Crystal & Case & Theory & Remark & per-bond log10 TST rate (rate in s⁻¹) for 1 M etchant at T = 80 °C \\
\hline
the aqueous cleavage of the Ge-Ge bond of GeH(GeH3)2-GeH3 (a cluster model of germanium) by OH⁻ & 3 further explicit waters, etchant at 1 mol/L, direct path with no adduct & ωB97M-V/C-PCM//B3LYP-D4 & this method missed its lab check; the change with temperature is unreliable; ωB97M-V's barriers for Ge and SiGe are far above those from measured etch rates & -4.3 \\
Si–O bond cleavage in the silicon cluster model Si(SiH3)3-OH by HF in aqueous solution & 3 further explicit waters, etchant at 1 mol/L, associative path & ωB97M-V/C-PCM//B3LYP-D4 & this method missed its lab check; the change with temperature is unreliable & -0.5 \\